First-principles data

transition-state theory on optB88-vdW//r2SCAN+rVV10 run on O-Ru(PhEt)(Et-chd·H)* on a-HfO2 (6.7 OH per nm²), formed by reaction of Ru(PhEt)(Et-chd) with O-H*, reaction Ru(PhEt)(Et-chd·H)* + H2 → RuH(PhEt)(Et-chd·H)* + H* (with that H on an atom that held the fragment), at a gas pressure of 10 Pa, in a 1.19 nm² simulation cell (remark: not checked against measurements; a lower path may exist; one patch of a glass that a learned potential made; the precursor's own reaction is doubtful; the product can fall back, so it assumes a further step that takes 1 s; with estimated vibrations) finished: log10 of the net rate per site in s⁻¹, ignoring competing reactions (150 °C) = -23.1, log10 of the net rate per site in s⁻¹, ignoring competing reactions (250 °C) = -20.7, log10 of the net rate per site in s⁻¹, ignoring competing reactions (350 °C) = -19.1, log10 of the net rate per site in s⁻¹, ignoring competing reactions (450 °C) = -17.9